Within HSE06 on r2SCAN+rVV10 geometries, an SnS-type monolayer of PbSnS2 (Sn and S above, Pb and S below) (relaxed from a polar start) (remark: not checked against measurements) is found to have an in-plane polarization P_2D of 213 pC/m, an electrostatic potential jump across the slab, top minus bottom vacuum of -0.864 V and a mean effective charge of a metal cation over its polar off-centre shift of 4.4 e.